First-principles data

## Ba2MgBi2 (Ibam)
r2SCAN+rVV10 shifted to the HSE06 gap results
refractive index at long wavelengths: 3.18
electronic permittivity: 10.1
refractive index at 589 nm: 4.03
birefringence at long wavelengths: 0.146
birefringence at 589 nm: 0.375
onset of direct absorption at 1 per μm: 1.17 eV

## AgScP2S6 (P-31c)
hybrid DFT (HSE06) results
calculated least direct gap: 2.99 eV
calculated band gap with spin-orbit coupling: 2.95 eV